* amorphous HfO2 with 6.7 F atoms/nm², Cl atom (bonded to Ti; Cl-Ti 2.19 Å) of intact adsorbed TiCl4, θ = 0.84 nm⁻²: PBEsol ΔSCF on r²SCAN+rVV10 geometries (remark: not checked against measurements; one small patch, and a learned potential made the glass; the surface is metastable, as it has a lower form; a bond of the surface opens) Cl 2p3/2 binding energy shift relative to Cl bonded to Ti in gas-phase TiCl4 -1.88 eV
* clean W(110) surface, Cl atom (bonded to 3 W of the surface; one of 3 alike) of reacted InCl3 (split into In (on W) and 3 × Cl (on W)), θ = 0.88 nm⁻²: RPBE ΔSCF on r²SCAN+rVV10 geometries (remark: not checked against measurements; other products may be lower) ΔBE(Cl 2p3/2) vs. Cl bonded to In in InCl3(g) (adsorbate-free surface work function Φ added) -1.52 eV
* β-Si3N4(0001) with 6.0 F and 6.0 NH per nm², Cl atom (bonded to Ta; Cl-Ta 2.30 Å; one of 4 alike) of intact adsorbed TaCl5, coverage 0.67 per nm²: HSE06 ΔSCF on r²SCAN+rVV10 geometries (remark: not checked against measurements) Cl 2p3/2 CLS relative to gas-phase TaCl5 (Cl bonded to Ta, averaged over 5 atoms) -1.39 eV
* Pt(111), with a quarter layer of O in fcc hollows (2×2), Cl atom (bonded to Pt of the surface) of reacted SiMe3Cl (split into C3H9Si (on O) and Cl (on Pt)), coverage 0.94 per nm²: PBEsol ΔSCF on r²SCAN+rVV10 geometries (remark: not checked against measurements; other products may be lower) core-level Cl 2p3/2 binding-energy shift (relative to Cl bonded to Si in gaseous SiMe3Cl, after adding the adsorbate-free surface's work function) -2.53 eV
* uncovered (100) face of Si0.5Ge0.5, reconstructed into asymmetric dimers with primitive (2×2) periodicity, Cl atom (bonded to Si of the surface) of reacted SiH2Cl2 (split into ClH2Si (on Ge) and Cl (on Si)), θ = 0.82 nm⁻²: r²SCAN ΔSCF on r²SCAN+rVV10 geometries (remark: not checked against measurements; one random arrangement of the alloy; other products may be lower) Cl 2p3/2 binding energy shift relative to Cl bonded to Si in gas-phase SiH2Cl2 -2.52 eV, ΔBE_initial(Cl 2p3/2) vs. Cl bonded to Si in SiH2Cl2(g) -0.17 eV, final-state effect on the Cl 2p3/2 core-electron binding energy shift from Cl bonded to Si in gaseous SiH2Cl2 -2.35 eV
* distorted cubic TaN(100) without adsorbates, Cl atom (bonded to Ta of the surface) of adsorbed atomic Cl, θ = 0.65 nm⁻²: RPBE ΔSCF on r²SCAN+rVV10 geometries (remark: not checked against measurements; the thin slab distorts; the surface is metastable, as it has a lower form; the slab is probably too thin, so it may be 0.4 eV off) ΔBE(Cl 2p3/2) vs. Cl bonded to H in HCl(g) (adsorbate-free surface work function Φ added) -5.71 eV
* low-cristobalite SiO2 (101) facet terminated by single silanols at 4.9/nm², Cl atom (in CH3AlClO3; bonded to Al; accepting an H bond from O) of the adsorbed product of the step O-AlMeCl* + O3 → O-AlCl(CH2-OOOH)* (earlier: AlMe2Cl monomer binds at O-H and loses Me as CH4), θ = 0.61 nm⁻²: HSE06 ΔSCF on r²SCAN+rVV10 geometries (remark: not checked against measurements; the product may have lower forms) Cl 2p3/2 core-level shift vs. gas-phase dimethylaluminum chloride (Cl bonded to Al) -0.42 eV
* (111) surface of iridium with 25% of its fcc hollows occupied by oxygen in a 2×2 superstructure, Cl atom (in Cl4Ta; bonded to Ta) of reacted TaCl5 (split into Cl4Ta (on Ir and O) and Cl (on Ir)), θ = 0.98 nm⁻²: r²SCAN ΔSCF on r²SCAN+rVV10 geometries (remark: not checked against measurements; other products may be lower) ΔEB(Cl 2p3/2) + Φ(adsorbate-free surface), relative to the average over 5 Cl bonded to Ta in gaseous TaCl5 -2.35 eV, initial-state part of the Cl 2p3/2 shift (relative to Cl bonded to Ta in gaseous TaCl5, a mean over 5 such atoms, after adding the adsorbate-free surface's work function) -0.53 eV, final-state (screening) part of the Cl 2p3/2 shift (relative to Cl bonded to Ta in gaseous TaCl5, a mean over 5 such atoms, after adding the adsorbate-free surface's work function) -1.82 eV
* clean NiSi(010) surface (indexed in Pnma with b as the shortest axis), Cl atom (bonded to Si of the surface) of reacted NbCl5 (split into Cl3Nb (on Ni and Si), Cl (on Si) and Cl (on Ni and Si)), θ = 0.89 nm⁻²: r²SCAN ΔSCF on r²SCAN+rVV10 geometries (remark: not checked against measurements; the thin slab distorts; the surface is metastable, as it has a lower form; other products may be lower) ΔEB(Cl 2p3/2) + Φ(adsorbate-free surface), relative to the average over 5 Cl bonded to Nb in gaseous NbCl5 -2.79 eV, initial-state part of the Cl 2p3/2 shift (relative to Cl bonded to Nb in gaseous NbCl5, a mean over 5 such atoms, after adding the adsorbate-free surface's work function) -0.87 eV, final-state (screening) part of the Cl 2p3/2 shift (relative to Cl bonded to Nb in gaseous NbCl5, a mean over 5 such atoms, after adding the adsorbate-free surface's work function) -1.92 eV
* TiN(111) with a full NH adlayer extending the nitrogen sublattice, Cl atom (in ClF, which has no bond to the surface; bonded to F; accepting 2 H bonds from N) of reacted ClF3 (split into ClF2 (on Ti) and F (on Ti)), θ = 1.08 nm⁻²: RPBE ΔSCF on r²SCAN+rVV10 geometries (remark: not checked against measurements; an idealized termination; other products may be lower; a charge-transfer final state, so the main line may lie higher) Cl 2p3/2 BE shift from Cl with 3 bonded F neighbors in ClF3 vapor (WF of the adsorbate-free surface added) -11.19 eV
* bare InP(110), Cl atom (in Cl3Si; bonded to Si; Cl-Si 2.06 Å; one of 2 alike) of the adsorbed product of the step Si2Cl6 → SiCl3* + SiCl3* (SiCl3 = trichlorosilyl), coverage 0.68 per nm²: HSE06 ΔSCF on r²SCAN+rVV10 geometries (remark: not checked against measurements; the product may have lower forms) Cl 2p3/2 binding energy shift relative to Cl bonded to Si in gas-phase Si2Cl6 -2.17 eV
* hydrogen-passivated Ge(100)-2×1 surface with a single H on every dimer atom, Cl atom (in Cl2MoO2; bonded to Mo; one of 2 alike) of reacted MoO2Cl2 (inserted into a surface Ge-Ge bond), θ = 0.78 nm⁻²: HSE06 ΔSCF on r²SCAN+rVV10 geometries (remark: not checked against measurements; other products may be lower; less sure, as electrons probably drifted into a level that the hole pulls down) Cl 2p3/2 binding energy shift relative to Cl bonded to Mo in gas-phase MoO2Cl2 -3.75 eV
* clean Co(0001) surface, Cl atom (in Cl2Ti; bonded to Ti, and to Co of the surface; one of 2 alike) of the adsorbed product of the step TiCl3* → TiCl2* + Cl* (earlier: TiCl4 dissociates at its bond to Cl), θ = 1.19 nm⁻²: r²SCAN ΔSCF on r²SCAN+rVV10 geometries (remark: not checked against measurements; the product may have lower forms) ΔBE(Cl 2p3/2) vs. Cl bonded to Ti in TiCl4(g) (adsorbate-free surface work function Φ added) -2.51 eV, Cl 2p3/2 BE shift, initial-state part (adsorbate-free surface WF added, reference: Cl bonded to Ti in gas-phase TiCl4) -0.19 eV, electronic relaxation part of the work-function-corrected chlorine 2p3/2 XPS shift vs. Cl attached to Ti in TiCl4 vapour (Φ of the adsorbate-free surface added) -2.32 eV
* hydroxylated bixbyite Y2O3(111) surface with 3.1 bridging OH groups per nm², Cl atom (in Cl3Ti; bonded to Ti) of the adsorbed product of the step O-H* + TiCl4 → O-TiCl3* + HCl, θ = 0.52 nm⁻²: r²SCAN ΔSCF on r²SCAN+rVV10 geometries (remark: not checked against measurements; the product may have lower forms) Cl 2p3/2 binding energy shift relative to Cl bonded to Ti in gas-phase TiCl4 -4.08 eV, ΔBE_initial(Cl 2p3/2) vs. Cl bonded to Ti in TiCl4(g) -3.26 eV, final-state effect on the Cl 2p3/2 core-electron binding energy shift from Cl bonded to Ti in gaseous TiCl4 -0.82 eV